Simulation summary

When Al on Hf's site next to interstitial H in HfO2 (Pca21) (in its lowest form at each charge) is calculated with hybrid DFT (HSE06) (remark: not checked against measurements), the transition level above valence band (0/-2) is 4.47 eV, the pressure coefficient of the transition level's height above the valence band (0/-2) is 8 meV/GPa and the pressure coefficient of the transition level's depth below the conduction band (0/-2) is 1 meV/GPa.

When Sr on C's site in 3C-SiC (F-43m) is calculated with DD-RSH-CAM (remark: a charge may not be stable), the transition level above valence band (+4/+3) is 0.97 eV and the transition level below conduction band (+4/+3) is 1.47 eV.

We ran r2SCAN+rVV10 on Cu_W in free-standing monolayer 2H-WSe2 (remark: such values missed their lab check) and found that its transition level above valence band (+1/0) is 0.08 eV, its transition level below conduction band (+1/0) is 1.62 eV, its transition level relative to the vacuum level (+1/0) is -5.26 eV, its transition level above valence band (0/-1) is 0.95 eV, its transition level below conduction band (0/-1) is 0.75 eV and its transition level relative to the vacuum level (0/-1) is -4.40 eV.

We ran hybrid DFT (HSE06) on B(N) in α-silicon nitride (P31c) (lattice site of multiplicity 2 and Wyckoff letter a, bonded to 3 Si, bond lengths averaging 1.73 Å) (remark: the host's gap may be too narrow) and found that its transition level above valence band (+1/0) is 0.53 eV, its transition level below conduction band (+1/0) is 5.61 eV, its transition level above valence band (0/-1) is 4.02 eV, its transition level below conduction band (0/-1) is 2.11 eV, its transition level above valence band (-1/-2) is 4.84 eV and its transition level below conduction band (-1/-2) is 1.29 eV.

When P(F) in rhombohedral yttrium oxyfluoride (R-3m) is calculated with DD-RSH-CAM (remark: a charge may not be stable; the host's gap may be too wide), the transition level above valence band (0/-1) is 5.32 eV, the transition level below conduction band (0/-1) is 3.20 eV, the transition level above valence band (-1/-2) is 5.38 eV and the transition level below conduction band (-1/-2) is 3.14 eV.

When V(Ga) in wurtzite gallium nitride (P6_3mc) (total magnetization (μB): 3 for q = 0, 2 for q = -1) is calculated with DD-r2SCAN (remark: the spin is unsure), the transition level above valence band (0/-1) is 1.70 eV and the transition level below conduction band (0/-1) is 1.99 eV.

We ran DD-r2SCAN on the H(i)-H(i) complex in beta-gallium oxide (energetically preferred configuration in each charge state) (remark: the pair may not be bound; not checked against measurements) and found that its transition level above valence band (+2/0) is 4.54 eV, its pressure coefficient of the transition level's height above the valence band (+2/0) is 3 meV/GPa and its pressure coefficient of the transition level's depth below the conduction band (+2/0) is 42 meV/GPa.

We ran hybrid DFT (HSE06) on Al on S's site in free-standing monolayer 2H-WS2 (remark: such values missed their lab check) and found that its transition level above valence band (+1/0) is 0.51 eV, its transition level below conduction band (+1/0) is 1.85 eV, its transition level relative to the vacuum level (+1/0) is -5.60 eV, its transition level above valence band (0/-1) is 1.63 eV, its transition level below conduction band (0/-1) is 0.73 eV and its transition level relative to the vacuum level (0/-1) is -4.48 eV.

When P(O) in monoclinic IGZO (P2/m) (ordered cations, at the O site with nearest neighbours 2 Ga + 2 Zn (d_avg = 2.03 Å), spin moment 1 μB in the +2 charge state and 0 μB in the +1 charge state) is calculated with DFT (r2SCAN) (remark: one charge is never the lowest (negative U); this method missed its lab check), the transition level above valence band (+2/+1) is 0.43 eV and the transition level below conduction band (+2/+1) is 1.36 eV.

We ran dielectric-dependent range-separated hybrid r2SCAN on interstitial Ti inside the layer in free-standing monolayer 2H-MoS2 (remark: the same atoms are lower as another defect; such values missed their lab check) and found that its transition level above valence band (+1/0) is 0.81 eV, its transition level below conduction band (+1/0) is 1.95 eV, its transition level relative to the vacuum level (+1/0) is -5.85 eV, its transition level above valence band (0/-1) is 1.99 eV, its transition level below conduction band (0/-1) is 0.77 eV and its transition level relative to the vacuum level (0/-1) is -4.67 eV.

When a vacancy of O next to a vacancy of O in HfZrO4 (Pc) (an ordered alloy, in its lowest form at each charge) is calculated with hybrid DFT (HSE06) (remark: its two charges lie on unlike sites or axes; not checked against measurements), the transition level above valence band (+2/+1) is 3.84 eV, the pressure coefficient of the transition level's height above the valence band (+2/+1) is -6 meV/GPa and the pressure coefficient of the transition level's depth below the conduction band (+2/+1) is 17 meV/GPa.

When the Ga(Si)-Pt(Si) complex in diamond cubic silicon (total magnetization (μB): 1 for q = 0, 0 for q = -1) is calculated with DFT (r2SCAN) (remark: the spin is unsure; this method missed its lab check), the transition level above valence band (0/-1) is 0.61 eV and the transition level below conduction band (0/-1) is 0.16 eV.